Simulation summary

* ZrTi₂Si₃O₁₂ in P1: r²SCAN (remark: doubtful: it includes the strain energy of another functional's geometry) mixing enthalpy with respect to P2 TiSiO₄ and P2 ZrSiO₄ -2.851 meV/atom